Simulation summary

LaLuTe$_{6}$, freestanding sheet
functional: PBE
remark: doubtful
E$_{vac}$ − E$_{F}$: 4.96 eV

GeSb2S4, sheet, on the lattice of GeSb2Se4
functional: r2SCAN
remark: doubtful
E$_{vac}$ − E$_{F}$: 5.37 eV